First-principles data

With r2SCAN, we obtain for AuAs2 in Pnnm a spectral reflectance R(λ) at 450 nm of 58 %, a spectral reflectance R(λ) at 550 nm of 57 %, a spectral reflectance R(λ) at 633 nm of 55 % and a spectral reflectance R(λ) at 650 nm of 55 %.

With r2SCAN, we obtain for hexagonal LaIr3Pd2 in P6/mmm a spectral reflectance R(λ) at 450 nm of 60 %, a spectral reflectance R(λ) at 550 nm of 67 %, a spectral reflectance R(λ) at 633 nm of 65 % and a spectral reflectance R(λ) at 650 nm of 66 %.

Calculations on orthorhombic Rh2B in Fdd2 with r2SCAN yield a spectral reflectance R(λ) at 450 nm of 50 %, a spectral reflectance R(λ) at 550 nm of 59 %, a spectral reflectance R(λ) at 633 nm of 62 % and a spectral reflectance R(λ) at 650 nm of 63 %.

Calculations on tetragonal niobium tetratelluride (NbTe4) in P4/mcc with r2SCAN+rVV10 yield a spectral reflectance R(λ) at 450 nm of 44 %, a spectral reflectance R(λ) at 550 nm of 43 %, a spectral reflectance R(λ) at 633 nm of 43 % and a spectral reflectance R(λ) at 650 nm of 43 %.

With r2SCAN, we obtain for tetragonal LaSc2Zn3 in P4/mmm a spectral reflectance R(λ) at 450 nm of 57 %, a spectral reflectance R(λ) at 550 nm of 53 %, a spectral reflectance R(λ) at 633 nm of 52 % and a spectral reflectance R(λ) at 650 nm of 52 %.

With r2SCAN+rVV10, we obtain for tetragonal In4PbBi3 in I4/mcm a spectral reflectance R(λ) at 450 nm of 80 %, a spectral reflectance R(λ) at 550 nm of 82 %, a spectral reflectance R(λ) at 633 nm of 81 % and a spectral reflectance R(λ) at 650 nm of 81 %.

With r2SCAN, we obtain for tetragonal MnNi5As in P4/mmm a spectral reflectance R(λ) at 450 nm of 59 %, a spectral reflectance R(λ) at 550 nm of 60 %, a spectral reflectance R(λ) at 633 nm of 62 % and a spectral reflectance R(λ) at 650 nm of 62 %.

Calculations on tetragonal NbPd2Zn3 in P4/mmm with r2SCAN yield a spectral reflectance R(λ) at 450 nm of 48 %, a spectral reflectance R(λ) at 550 nm of 55 %, a spectral reflectance R(λ) at 633 nm of 64 % and a spectral reflectance R(λ) at 650 nm of 65 %.